First-principles data

Compound; Case; Functional; Remark; Energy relative to the start at s = 0.31 Å [meV per 5-atom cell]; Energy relative to the start at s = 0.6 Å [meV per 5-atom cell]; Energy relative to the start at s = 0.91 Å [meV per 5-atom cell]; Energy relative to the start at s = 1.2 Å [meV per 5-atom cell]; Energy relative to the start at s = 1.52 Å [meV per 5-atom cell]; Energy relative to the start at s = 1.81 Å [meV per 5-atom cell]
Ga2S3 monolayer in the α-In2Se3 structural family; at +1% biaxial strain, uniform polarization reversal at fixed lattice, starting with the fourfold metal below and sixfold above, s is the path length over all atoms; r2SCAN+rVV10; not checked against measurements; 6.8; 22.8; 42.9; 58.3; 68.6; 73.0